When a defect pair of a carbon vacancy and a hydrogen interstitial defect (V(C)–Hᵢ) in 3C-silicon carbide in No. 216 (3C polytype, charge 0, spin 1/2, about C2v symmetry, nucleus: C with 4 Si at 1.89 Å, 1.89 Å from the atom with the most spin, mean of 2 alike) is calculated with HSE06, the smallest-magnitude principal component of the carbon-13 HFC tensor is 21.7 MHz, the ¹³C hyperfine principal value A2 (intermediate in magnitude) is 22.0 MHz, the largest-magnitude principal value of the ¹³C hyperfine tensor is 35.7 MHz and the core-polarization correction to the ¹³C Fermi-contact hyperfine coupling is -4.21 MHz. When a Ga dangling bond (backed by three N) near the interface of Si3N4 on the polar faces of GaN (0.6 Å into the GaN from interface 1, the Ga face, (0001), of GaN against Si3N4, total charge 0, reaction: Ga-H + HF → Ga-F + H2) is calculated with HSE06 (remark: one path at one site in one model; not checked against measurements), the energy of the transition state relative to the final state is 0.87 eV. When the gas-phase reaction HiPr-amd → CH3CH(CH3)NC(CH3)NC(CH3)CH3 + H2 (HiPr-amd: N,N'-diisopropylacetamidine) is calculated with ωB97M-V//PBE0-D3(BJ) (remark: not checked against measurements), the reaction enthalpy at 298 K is 104.4 kJ/mol. When an additional O atom in a-TiN (ensemble average over cells) is calculated with r2SCAN (remark: not checked against measurements; a most stable site has a host atom moved to another place, and a lower one may have been missed; a learned potential made the glass), the zero-point correction to the solution energy at the most stable site (from triplet O2 gas) is 0.03 eV. When B adatom on Al/Co-terminated CoAl(110) is calculated with r2SCAN+rVV10//rev-vdW-DF2 (remark: the same calculation in rev-vdW-DF2 missed its lab check; the slab's lower magnetic state isn't used), the formation energy referenced to gas-phase BH₃ and H₂ is -1.11 eV. When the aqueous cleavage of the Si-Si bond of SiHF-Si on an edge of a ten-atom cage cut from silicon and capped with H, as on a (100) face (a cluster model of silicon) by HF (3 further explicit waters, etchant at 1 mol/L, associative path) is calculated with ωB97M-V/SMD//B3LYP-D4 (remark: this method missed its lab check; in ωB97M-V/SMD it lies below a neighboring minimum, so is no barrier from that side), the ΔG‡(TS1) vs. separated reactants (Si–F formation + H transfer, 25 °C) is 25.7 kJ/mol and the Gibbs free energy change at 25 °C from the isolated reactants to the third transition state (transfer of hydrogen) is 58.3 kJ/mol. When carbon replacing zirconium (CZr) in ordered Hf₀.₅Zr₀.₅O₂ in No. 65 (under the most favourable growth conditions for the dopant, Δμ_C = -1.89 eV and Δμ_Zr = -9.04 eV relative to the elemental phases) is calculated with r2SCAN with HSE06 band edges + a polaron self-interaction correction (remark: the host itself is unstable; the chemical potentials are unsure; not checked against measurements), the charge-state +1 formation energy (EF at the VB maximum) is 1.60 eV. When the hydroxylated monoclinic HfO₂ (1̄11) facet with 2.3 terminal OH and 2.3 μ-OH groups per nm² is calculated with HSE06 ΔSCF on r2SCAN+rVV10 geometries (remark: its lab check passed, but had no case like this; its calibration, in a metal, may not carry over), the Hf 4f7/2 core-level binding energy of an interior atom about 5 Å below the surface (relative to vacuum, calibrated against one experimental peak) is 21.31 eV.